With DFT (r2SCAN), we obtain for a neutral Sr interstitial in rhombohedral Sr₄N₂BrI (R3̄m) (32-atom supercell, elemental reference states) a defect formation energy of 5.12 eV.

With PET-MAD-S 1.6 (machine-learned potential), we obtain for tetragonal Rb₂TeBr₄I₂ (I4/m) a Voigt–Reuss–Hill shear modulus of 5.11 GPa, a VRH Young's modulus of 13.32 GPa, an elastic stiffness constant C11 of 19.12 GPa, an elastic stiffness constant C12 of 5.26 GPa, an elastic stiffness constant C13 of 8.39 GPa and an elastic stiffness constant C33 of 20.10 GPa.

Calculations on Se substituting for S in La2BiS (R-3m) (25% Se) with DFT (r2SCAN) yield an a-axis length of 4.464 Å, a c lattice constant of 21.81 Å, an average distance from the dopant site to its 6 nearest neighbors of 3.092 Å and a relative change in mean atomic volume of 1.357 %.

Calculations on tetragonal IrPt₆Ag (P4/mmm) with HSE03 yield a theoretical bandgap energy of 0.00 eV.

With DFT (r2SCAN), we obtain for a (101)-oriented surface of tetragonal MoPt (P4/mmm) (film 11.3 angstroms in thickness) an average nearest-neighbor distance ⟨d_NN⟩ of 2.679 Å, a vertical distance between the film's topmost and bottommost nuclei of 9.023 Å and a min. internuclear distance of 2.650 Å.

With rVV10, we obtain for a neutral Te-site vacancy (site 1 of 4) in monoclinic SnGe₆Se₃Te₄ (Cm) (42-atom supercell, elemental reference states) a defect formation energy of 2.32 eV.

With DFT (r2SCAN), we obtain for neutral antisite Zn on the Al sublattice (site 2 of 2) in tetragonal WZnAl₂ (I4̄m2) (36 atoms/cell) a DOS near E_F (about ±0.4 eV) of 0.205 states/eV per atom.

With BEEF-vdW, we obtain for substitutional Sc on the Ta site (next to 5 Se and 1 Te) in monoclinic Ta₂W₂Se₇Te (Pm) (1 of 4 replaced) a DOS near E_F (about ±0.4 eV) of 0.477 states/eV per atom.